Computed values

Crystal; Symmetry; System; experiment; Theory; Remark; Calculated energy gap [eV]
coesite (SiO₂); -; under biaxial strain of +2% in the (100) plane, other dimensions fixed; unstrained SiO2 (amorphous): band gap 9.1 eV; mBJ; -; 7.84
Sn₃PtS₇Te; R3m, #160; uniaxial strain ε = +2% along [0001]; -; DFT-HSE06; -; 1.19
FePd₂Au; P4/mmm, #123; magnetic configuration: parallel; -; DFT-PBEsol; -; 0.00
ScSbY₂O₆; R3, #146; -; -; revTPSS; -; 2.75
SrLaGaO₄; I4mm, #107; -; -; DFT-HSE06; -; 4.80
KAuCdS₂; P2/c, #13; -; -; DFT-HSE06; -; 3.01
ScCsSe₂O₈; P3̄m1, #164; -; -; DFT-PBEsol; -; 3.58
KTl₂TaSe₄; I4̄2m, #121; at the lattice parameters of RbTl₂TaSe₄; -; GAM; -; 2.25
Gd₃Se₂F₄; I4/mmm, #139; at the lattice parameters of Gd₃S₂F₄; -; DFT-r2SCAN; doubtful: the run may have ended in a false, metastable or unconverged electronic or spin state; 0.00
cinnabar (HgS); P3₂21, #154; under biaxial strain of +0.75% in the (112̄0) plane; unstrained HgS (cinnabar (alpha), P3121): band gap 2.1 eV (direct); r2SCAN+rVV10; -; 1.94
Ca4Sn2S3O5; Pm; +1% biaxial strain in the (001) plane, other dimensions held; -; PBE0-1/3; -; 3.15
In3Ga4AlAs8; Pm; -; -; B1WC; -; 0.66